Simulation summary

Within DFT-PBEsol, Au1 In1 Sb4 Sn4 (P2) is found to have a shortest distance from Sb to its first shell of neighbours of 2.931 Å and a longest distance from Sb to its first shell of neighbours of 3.599 Å.
In5P2Bi2Sb (C2) was studied in DFT-r2SCAN, where its shortest distance from Sb to its first shell of neighbours equals 2.828 Å and its longest distance from Sb to its first shell of neighbours equals 2.853 Å.